Within DFT-PBEsol, a neutral vanadium-on-silver antisite defect in KAg2VO4 (space group I-42m) (32-atom simulation cell, with respect to the elemental phases) is found to have an E_f of -1.18 eV.

Within DFT-HSE06, Ni5Au (space group Cmmm) (remark: doubtful: the cell isn't fully relaxed) is found to have a cell volume per atom of 12.4 A^3/atom.

Within DFT-HSE06, the (001) surface plane of CaIrGaAl (space group C2/m) (thickness t = 14.2 Å) is found to have a near-Fermi-level density of states (DOS, window half-width ≈ 0.2 eV) of 0.316 states/eV per atom.

Within DFT-r2SCAN, YSiO (space group R-3m) is found to have a theoretical maximum gap around the Fermi energy of 0.784 eV and a theoretical occupied-unoccupied gap of 0.784 eV.

Within DFT-PBEsol, lead replacing tin in Na3Sn2F6Cl (space group R-3c) (1 out of 4) is found to have a ΔE_sub of 0.19 eV.

Sc3As2 (space group Pnma) was studied in DFT-r2SCAN, where its near-Fermi-level density of states (DOS, window half-width ≈ 0.4 eV) equals 0.724 states/eV per atom.

The (100) surface plane of Al2BP2As (space group I-4m2) (thickness t = 3.6 Å) was studied in DFT-PBEsol, where its ionization potential (IP) equals 5.03 eV.

Within DFT-r2SCAN, Ti4InGeN2 (space group P-6m2) is found to have a near-Fermi-level density of states (DOS, window half-width ≈ 0.4 eV) of 0.530 states/eV per atom.

Within DFT-PBEsol, the (10-11) surface plane of Pd3Te4 (space group R-3m) (thickness t = 10.5 Å) is found to have a work function of 4.86 eV.

Within DFT (LDA), the (110) surface plane of V10Co (space group C2/m) (thickness t = 7.7 Å) (remark: doubtful: it includes the strain energy of another functional's geometry) is found to have a surface formation energy of 3.17 J m⁻².

Niobium replacing ruthenium in pyrite-type ruthenium dioxide (1 out of 8) was studied in DFT-PBEsol, where its near-Fermi-level density of states (DOS, window half-width ≈ 0.4 eV) equals 0.578 states/eV per atom.

Within r2SCAN+SOC, a neutral lanthanum vacancy in LaTiSb2 (space group P4/nmm) (32-atom simulation cell, with respect to the elemental phases) (remark: doubtful: it includes the strain energy of another functional's geometry) is found to have an E_f of 3.96 eV.

Ir4Pt4Cu3Ni3 (space group P1) was studied in PBEsol+DMFT, where its largest long-lived d-shell local moment in the paramagnetic state equals 0.335 μB, its largest instantaneous d-shell magnetic moment equals 1.051 μB and its mass enhancement m*/m equals 1.278.

Within DFT-HSE06, a thin (110)-oriented layer of Cs2Ga2As2O (approximately 8 Å thick, indexed in the ordered unit cell, with Rb on the outermost Cs sites) is found to have a conduction band minimum below the vacuum level of 1.72 eV.

Within DFT-PBEsol, a neutral mercury vacancy (site 1 of 2) in Cd4Hg2Se5Te (space group P3m1) (48-site supercell) is found to have a theoretical occupied-unoccupied gap of 0.000 eV.

Within DFT-HSE06, the (101) surface of HfTa5Mo4 (space group P4/mmm) (6.3 Å film) is found to have a theoretical band gap Eg of 0.00 eV.